## NbS in P3m1, Sn substituting for Nb, 1 in 18
DFT (PBEsol) results
substitution energy: 3.58 eV